Simulation summary

- SnPbTe2 [P4/mmm, tetragonal]: DFT-PBEsol (remark: doubtful: the cell and its end members may not have kept one structure) excess enthalpy over a mechanical mixture of Fm-3m SnTe and Fm-3m PbTe 6.980 meV atom⁻¹